Computed values

amorphous phase of InGaZnO₄ (3 K/ps quench), In atom (neighbours O at 2.06, 2.11, 2.13, 2.20, 2.26 and 2.39 Å; nearest metal In at 3.07 Å; 5.12 Å from the defect) at an O vacancy (charge +1; the missing O was bonded to 1 In, 1 Ga and 2 Zn; nearest metals Ga at 1.8 Å, Zn at 2.1 Å, Zn at 2.5 Å, In at 2.6 Å and Ga at 3.5 Å) by HSE06 on r2SCAN geometries (remark: a learned potential made the glass; it may ionize in a larger cell; this form is never the stable one in HSE06) => s-projected atomic spin population (PAW sphere) 0.003 electrons, p-projected spin density integrated over the atomic PAW sphere 0.002 electrons, d-orbital spin population in the atom's PAW sphere 0.000 electrons